First-principles data

HSE06-D3(BJ)//r2SCAN+rVV10 run on clean In2O3(111) surface of the bixbyite phase, reaction In(OCH3)* + CH3OH(g) → In(OCH3)2* + H* (on O) at a top In atom (originally bonded to 5 O), 1.78 nm² cell (remark: not checked against measurements; a state may be metastable) finished: reaction energy of the ligand's uptake = -0.79 eV